First-principles data

Q: What does r²SCAN give for α-Ga2O3 (R-3c) with 1.56 at.% of the Ga sublattice occupied by Ce (6.5×10^20 cm^-3) (periodic neutral impurities, r2SCAN lattice of the undoped host, spin-orbit coupling neglected) (remark: not checked against measurements; dopant states pin the Fermi level, so the carrier count is an estimate)?
A: The mean energy of the second-lowest majority-spin Ce f level in the conduction band (above the valence band edge) is 5.14 eV, the bottom of the second-lowest majority-spin Ce f level in the conduction band (above the valence band edge) is 5.10 eV, the top of the second-lowest majority-spin Ce f level in the conduction band (above the valence band edge) is 5.25 eV, the filling of the second-lowest majority-spin Ce f level in the conduction band is 0.0 % and the share on Ce of the second-lowest majority-spin Ce f level in the conduction band is 89 %.